DFT results

amorphous In-Ga-Zn oxide (In:Ga:Zn = 2:3:1), Ga atom (bonded to 5 O at 1.80 to 2.16 Å), defect-free, quenched sample 1; r²SCAN (remark: such values missed their lab check; a learned potential made the glass); quadrupole coupling C_Q of ⁷¹Ga: -12.2 MHz; field-gradient asymmetry η: 0.33
electron-induced ion-pair dissociation of gaseous C2HCl3 into CHCl⁺ and CCl2⁻, parent molecule: trichloroethylene; PBE0-D3(BJ)//ωB97X-D3(BJ) (remark: not checked against measurements); thermochemical threshold energy at 0 K: 13.32 eV
reaction of SiF3(OGe(OH)3) with HF in water to yield SiF4 and Ge(OH)4, undissociated molecules at 1 mol/L in pure water, no explicit solvent; ωB97M-V/C-PCM//B3LYP-D4 (remark: checked against only a few measurements); Gibbs energy of reaction at 25 °C: -12.3 kJ/mol
low-cristobalite SiO2 (101) facet terminated by single silanols at 4.9/nm², C atom (in CH3; bonded to 3 H, and to O of the surface) of reacted CH2 (turned into CH3 (with H from the slab, on O)), coverage 0.61 per nm²; PBEsol ΔSCF on r2SCAN+rVV10 geometries (remark: not checked against measurements; other products may be lower); core-level C 1s binding-energy shift (relative to C bonded to 4 H in gaseous CH4): 1.43 eV
one Pd atom on free-standing monolayer 1H-WSe2 with O in place of one Se of the upper face, where it lands from above, in a periodic sheet of 81 atoms; HSE06+rVV10 on r2SCAN+rVV10 geometries; highest filled level relative to the vacuum (on the atom's side): -5.47 eV; lowest empty level relative to the vacuum (on the atom's side): -3.48 eV
amorphous indium gallium zinc oxide with an atomic ratio of In:Ga:Zn = 4:2:3, O atom (neighbours Zn at 2.02 Å (which has 5 O), Zn at 2.04 Å (4 O), In at 2.17 Å (6 O), In at 2.21 Å (5 O)), defect-free, quenched sample 3, 1 eV broadening, energy scale calibrated to ZnO's measured peak; r2SCAN with half a core hole (remark: such values missed their lab check; a learned potential made the glass); onset of the O K-edge absorption (where the cross-section reaches 0.25 Mb): 531.61 eV; centroid of the O K-edge absorption (over 528 to 548 eV): 538.57 eV; peak energy of the O K-edge absorption (1st of 3 peaks): 533.5 eV; peak energy of the O K-edge absorption (2nd of 3 peaks): 536.7 eV; peak energy of the O K-edge absorption (3rd of 3 peaks): 541.9 eV
the CsCl-type NiAl(110) / 4 atomic planes of hcp Ru(0001) / CsCl-type NiAl(110) junction, listed from the bottom up, matched at 7:13:7 surface cells, strained by up to 1.4%, close-packed rows parallel; r²SCAN (remark: an idealized interface); interlayer spacing (between the lower NiAl and the Ru): 2.19 Å; shortest Al-Ru distance (between the lower NiAl and the Ru): 2.54 Å; shortest Ni-Ru distance (between the lower NiAl and the Ru): 2.55 Å
amorphous In-Zn oxide (In:Zn = 1:3), Zn atom (bonded to 4 O at 1.92 to 2.10 Å), defect-free, quenched sample 1; r²SCAN (remark: such values missed their lab check; a learned potential made the glass); quadrupole coupling C_Q of ⁶⁷Zn: 35.9 MHz; field-gradient asymmetry η: 0.44
cyclo[CH(CH3)CH2CH2CH2CH2] adsorbed on Ru(0001); detailed balance with unit sticking on r2SCAN+rVV10//rev-vdW-DF2 (remark: the same calculation in rev-vdW-DF2 missed its lab check on binding energies); log10 of the desorption rate constant in s⁻¹ (200 °C): 6.5; log10 of the desorption rate constant in s⁻¹ (300 °C): 8.2; log10 of the desorption rate constant in s⁻¹ (400 °C): 9.5
monoclinic HfO2 [P2_1/c], Pd-for-Hf substitution (PdHf); DD-RSH-CAM; zero phonon line (electron capture at charge -1): 3.69 eV; relaxation energy (electron capture at charge -1): 1.99 eV; mean phonon energy (electron capture at charge -1): 49 meV; classical barrier to nonradiative capture (electron capture at charge -1): 0.36 eV; emission peak if radiative (electron capture at charge -1): 1.70 eV; emission width at 300 K (electron capture at charge -1): 0.85 eV
bare (100) face of Si0.5Ge0.5 reconstructed into a p(2×2) pattern of tilted dimers, recoil ejection of Ge from the surface, kick 50° from the outward normal at a random open azimuth to the Ge atom, which has 2 Ge-Ge and 1 Ge-Si bonds to the surface and is outermost, 1.22 nm² cell at 0 K, one trajectory after a recoil of 11.74 eV; r2SCAN molecular dynamics; magnetic moment within the Ge's atomic spheres (at 14.46 fs): 0.00 μB; magnetic moment within the Ge's atomic spheres (at 30.63 fs): 0.00 μB; magnetic moment within the Ge's atomic spheres (at 50.62 fs): 0.57 μB; magnetic moment within the Ge's atomic spheres (at 71.95 fs): 0.67 μB; magnetic moment within the Ge's atomic spheres (at 96.1 fs): 0.69 μB; magnetic moment within the Ge's atomic spheres (at 122.44 fs): 0.67 μB
[Cu(H2O)4]+ + I- = [CuI(H2O)3] + H2O (aqueous); ωB97M-V/SMD//B3LYP-D4 with 12 explicit outer waters (remark: this method missed its lab check; the method's mean absolute error on like measurements is 1.8 log units); log10 of the binding constant at 25 °C: 5.2; standard Gibbs energy of reaction at 25 °C: -29.7 kJ/mol
gas-phase dissociative electron attachment e⁻ + ZrF4(PMe3) → ZrF3(PMe3) + F⁻; B2GP-PLYP-D3(BJ)//ωB97X-D3(BJ) (remark: not checked against measurements); thermochemical threshold energy at 0 K: 3.34 eV
ZrC [Fm-3m], Ru migration by the vacancy mechanism, on C's site, paired with a vacancy of C; r²SCAN (remark: not checked against measurements; activation energies built on it missed their lab check); migration barrier (in all three dimensions): 2.39 eV; top of the highest hop in which the guest moves (above the lowest guest-vacancy pair): 0.23 eV
bare (10-10) face of AlN, surface Al atom (bonded to 4 N; 0.8 Å below the surface's top heavy atom; one of 6 alike); r2SCAN ΔSCF on r2SCAN+rVV10 geometries (remark: its lab check passed, but had no case like this; its calibration, in a metal, may not carry over); core-level Al 2p3/2 binding energy (from the vacuum level, calibrated to one measured line): 77.14 eV
InGaZnO4 [P2/m], vacancy of In next to interstitial H, Ga and Zn ordered in rows, charge -1, spin 1/2, on the In site with 6 O at a mean 2.19 Å, about Cs symmetry, nucleus: Zn with 5 O at 1.97 to 2.20 Å, 2.02 Å from the atom with the most spin; HSE06 (remark: the isotropic part lacks core polarization); principal ⁶⁷Zn hyperfine value (smallest in size): -13.6 MHz; principal ⁶⁷Zn hyperfine value (middle in size): -19.3 MHz; principal ⁶⁷Zn hyperfine value (largest in size): -19.8 MHz
bare (10-10)-oriented GaN substrate, etch step COF2(g) → COF (on 1 Ga and 1 N) + F (on 1 Ga) (COF2 breaking its C-F bond), 0.99 nm² cell; r2SCAN+rVV10; highest occupied level of the slab (before the step, relative to vacuum): -5.88 eV; lowest unoccupied level of the slab (before the step, relative to vacuum): -3.96 eV; change in the cell's outward dipole (with the products adsorbed, from the surface before the step): -0.38 e Å
amorphous indium gallium zinc oxide with an atomic ratio of In:Ga:Zn = 1:1:4, O atom (bonded to 2 In and 2 Zn; to 1 In and 3 Zn without the defect; 2.70 Å from the defect) at an O vacancy (charge +2; the missing O was bonded to 2 In, 1 Ga and 1 Zn; nearest metals In at 1.9 Å, Zn at 2.0 Å, Ga at 2.4 Å, In at 2.6 Å and Zn at 3.2 Å); r²SCAN (remark: not checked against measurements; a learned potential made the glass; without the cell's charged background, about 0.2 eV higher per unit of positive charge; with the core hole its sign may differ); initial-state O 1s binding-energy shift (relative to its element's mean in the defect-free film): 0.06 eV; initial-state O 1s binding-energy shift (relative to the same atom without the defect): -0.27 eV
pair of neutral Ar and Br atoms in vacuum, lowest electronic state found, head-on collision, by centre-of-mass energy; scalar-relativistic ωB97M-V (remark: not checked against measurements); distance of closest approach (at 1 eV): 2.330 Å; distance of closest approach (at 3 eV): 2.039 Å; distance of closest approach (at 10 eV): 1.694 Å; distance of closest approach (at 30 eV): 1.365 Å; distance of closest approach (at 100 eV): 1.056 Å; distance of closest approach (at 300 eV): 0.780 Å
otherwise H-saturated Si(110) surface, gain peak (mostly the Si-H stretch of SiH bonded to three Si) in the infrared difference spectrum (after less before, reacting groups only, field normal to the surface, 20 cm-1 line width) of the step SbH3(g) → SbH2* + H* (at two bonded surface atoms (bare Si and bare Si)), 1.3 nm² cell; r2SCAN+rVV10 (remark: the product may have lower forms); harmonic wavenumber: 2141 cm-1
hcp Co [P6_3/mmc], v_Co-mediated Sn_Co diffusion, path: the lowest for long-range travel; RPBE (remark: a rival form or path lies close; this method missed its lab check); lowest principal value of the saddle's elastic dipole less the ground state's orientation average (positive if it expands the crystal): -0.6 eV; middle principal value of the saddle's elastic dipole less the ground state's orientation average (positive if it expands the crystal): 1.1 eV; highest principal value of the saddle's elastic dipole less the ground state's orientation average (positive if it expands the crystal): 7.8 eV
the aqueous conversion of [TaCl2(OH)4]⁻ (octahedral, singlet) to [TaOCl2(OH)2]⁻ (square pyramidal, singlet), balanced by liquid water; r2SCAN-D4/SMD//B3LYP-D4 with no outer waters (remark: not checked against measurements); standard Gibbs energy change at 25 °C: 16.9 kJ/mol
pair of neutral Sn and Ir atoms in vacuum, lowest electronic state found; scalar-relativistic r2SCAN; highest occupied orbital energy (0.4 Å apart): -5.29 eV; highest occupied orbital energy (0.45 Å apart): -5.75 eV; highest occupied orbital energy (0.5 Å apart): -5.81 eV; highest occupied orbital energy (0.6 Å apart): -2.84 eV; highest occupied orbital energy (0.7 Å apart): -2.54 eV; highest occupied orbital energy (0.8 Å apart): -3.35 eV
MgO [Fm-3m], recoiling O atom, bonded to 6 Mg, 184-atom cell at 0 K, kicked about 3° off [211], 33° from pointing at a bonded neighbour, on a line that passes 1.1 Å from the Mg atom 1.8 Å ahead, one trajectory after a recoil of 74 eV; HSE06 on r2SCAN geometries (remark: not checked against measurements); energy stored in the relaxed damage: 9.68 eV
dissociative (e,2e) ionization of gas-phase Hf(SH)2 to SH⁺ and neutral Hf(SH); CCSD(T)//ωB97X-D3(BJ) (remark: not checked against measurements); thermochemical threshold energy at 0 K: 14.45 eV
monoclinic (P21/c) ZrO2 with C on 3.12% of the cation sites, stress-free, one quasi-random Zr31CO64 cell; r2SCAN+rVV10; monoclinic angle: 99.3 degrees; volume per cation site: 35.17 Å³
tetragonal BaTiO3, Ru-for-Ba substitution (RuBa); r²SCAN (remark: the perfect host is probably unstable at 0 K); Bader charge of the Ru atom (defect charge -2): 0.54 e
gas-phase dissociative ionization e⁻ + GaMe2(NH2) → GaMe2⁺ + NH2 + 2 e⁻; r2SCAN-D4//ωB97X-D3(BJ) (remark: not checked against measurements); thermochemical threshold energy at 0 K: 9.78 eV
the gas-phase dissociation iPrNH2⁺ → CH3CH(CH2)NH2 + H⁺, parent molecule: isopropylamine; ωB97M-V//ωB97X-D3(BJ) (remark: not checked against measurements); dissociation energy at 0 K: 9.16 eV
gas-phase dissociative ionization e⁻ + Mo(EtCp) → Mo⁺ + EtCp + 2 e⁻; ωB97M-V//ωB97X-D3(BJ) (remark: not checked against measurements); thermochemical threshold energy at 0 K: 9.17 eV
the gas-phase insertion NbBr5 + SiF2 → Nb(SiBrF2)Br4; r2SCAN-D4//ωB97X-D3(BJ) (remark: the same calculation in ωB97M-V missed its lab check on transition metals' reaction enthalpies); reaction enthalpy at 298 K: -141.5 kJ/mol
bare (110) face of RuAl, intact adsorbed AlHMe2, coverage 1.00 per nm²; r2SCAN on r2SCAN+rVV10 geometries (remark: partly dissociated, with a bond stretched by over 18%; at best metastable, as a reacted form is lower); work function with the adsorbate: 4.89 eV